DFT results

Crystal  Symmetry  System  Functional  Remark  Result
trigonal NaAgBaFeV$_2$O$_8$  P3m1  (0001) biaxial strain, ε$_∥$ = +2%, ε$_⊥$ = 0  HSE06  doubtful: a missing or small moment may come from starting with too little spin, or none  minimum first-shell distance around Fe 2.023 angstrom; maximum distance from Fe to its first-shell neighbors 2.028 angstrom
monoclinic Ti$_{12}$FeCo$_3$  C2/m  -  r²SCAN  -  minimum first-shell distance around Fe 2.494 angstrom; maximum distance from Fe to its first-shell neighbors 2.674 angstrom
fcc Fe  Fm-3m  -1.5% uniaxial strain along [110]  r²SCAN  doubtful: the cells may be in different spin or electronic states, so their differences needn't come from the stated change  minimum first-shell distance around Fe 2.446 angstrom